When the complex formed by an oxygen-site vacancy and an oxygen-site vacancy in Si₂N₂O [Cmc2₁, No. 36] (charge -2, atom: O with 2 Si at 1.63 Å, 3.4 Å from the defect) is calculated with HSE06 ΔSCF on r2SCAN geometries (remark: such values missed their lab check), the EB(O 1s) − EB(O 1s, perfect crystal) is -1.28 eV.
When antimony replacing aluminum in α-Al₂O₃ (charge 0, atom: O with 3 Al at 1.81 to 1.91 Å, 1 Sb at 2.12 Å and 1 O at 2.32 Å, 2.1 Å from the defect) is calculated with PBEsol ΔSCF on r2SCAN geometries (remark: such values missed their lab check), the EB(O 1s) − EB(O 1s, perfect crystal) is -0.62 eV.